Simulation summary

Sn5GeSi3C in Cm, P = 1.5 GPa; r2SCAN meta-GGA (remark: without LO-TO splitting); highest phonon wavenumber at q = 0 (without LO–TO splitting): 559 1/cm
NiAg2 in I4/mmm; AM05 (remark: without LO-TO splitting); highest phonon wavenumber at q = 0 (without LO–TO splitting): 218 1/cm
CaGe4O9 in C2; DFT (PBEsol) (remark: without LO-TO splitting); highest phonon wavenumber at q = 0 (without LO–TO splitting): 864 1/cm
NaAgO2 in C2/c; HSEsol+SOC (remark: without LO-TO splitting); highest phonon wavenumber at q = 0 (without LO–TO splitting): 629 1/cm